MgHfSn2 [R-3m]
functional: PET-OMAD-S (machine-learned potential)
formation energy per atom: -0.23 eV atom⁻¹

K3F2Br [Immm, #71]
functional: r2SCAN+SOC
remark: doubtful: it includes the strain energy of another functional's geometry
formation energy per atom: -2.62 eV atom⁻¹

V4AlSe8 (vanadium aluminum selenide) [F-43m, #216]
functional: HSE
remark: doubtful: it includes the strain energy of another functional's geometry
formation energy per atom: -1.02 eV atom⁻¹

Ca2CdSbBi [Cmc21, #36]
functional: LDA
remark: doubtful: it includes the strain energy of another functional's geometry
formation energy per atom: -0.81 eV atom⁻¹

WMoTe4 (tungsten molybdenum telluride) [Pmn21, #31]
functional: TPSS
remark: doubtful: it includes the strain energy of another functional's geometry
formation energy per atom: -0.17 eV atom⁻¹

chalcopyrite GaAlAs2 [I-42d]
functional: mBEEF
remark: doubtful: it includes the strain energy of another functional's geometry
formation energy per atom: -0.54 eV atom⁻¹

cation-ordered rock-salt Li3NbO4
functional: revTPSS
remark: doubtful: it includes the strain energy of another functional's geometry
formation energy per atom: -2.35 eV atom⁻¹

InGa4PSb4 [R3m, #160]
functional: HSE
remark: doubtful: it includes the strain energy of another functional's geometry
formation energy per atom: -0.21 eV atom⁻¹

ZrSSe [Cm, #8]
functional: MACE-MPA-0 (machine-learned potential)
remark: doubtful: it includes the strain energy of another functional's geometry
formation energy per atom: -1.43 eV atom⁻¹

Rb2PtH6 (rubidium platinum hydride) [Fm-3m, #225]
functional: PET-MAD-S 1.6 (machine-learned potential)
formation energy per atom: -0.43 eV atom⁻¹

Cu5Sb (copper antimonide) [C2/m, #12]
functional: r2SCAN+SOC
remark: doubtful: it includes the strain energy of another functional's geometry
formation energy per atom: 0.09 eV atom⁻¹

LiZnPO4 [I-4, #82]
functional: GGA-PBEsol
formation energy per atom: -2.21 eV atom⁻¹